DFT results

Cs2BeGeSe4 (Fddd) was studied in r²SCAN+rVV10, where its zz component of the Se electric-field-gradient tensor in its principal axis system equals 31.1 ×10²¹ V/m² and its electric field gradient asymmetry η at the selenium nucleus equals 0.41.